amorphous SiO₂ surface with an OH density of 4.1 nm⁻², reaction O-H* + Ti(NMe2)4 → O-Ti(NMe2)3* + HNMe2 (Ti(NMe2)4 = tetrakis(dimethylamido)titanium) at a full inhibitor layer of bis(dimethylamino)dimethylsilane (bound by SiMe2(NMe2)2 + H* → SiC4H12N* + C2H7N; 2.1 per nm²), less one molecule per cell,, 1.45 nm² cell, gas at 10 Pa | transition-state theory on r2SCAN+rVV10 (remark: not checked against measurements; one patch of a glass that a learned potential made; the reference layer relaxed to a lower form; the slab has a lower form; with estimated vibrations) | log10 of the site-normalised net rate (s⁻¹) at 150 °C, parallel reactions not considered: 4.1 | log10 of the site-normalised net rate (s⁻¹) at 250 °C, parallel reactions not considered: 3.0 | log10 of the site-normalised net rate (s⁻¹) at 350 °C, parallel reactions not considered: 2.1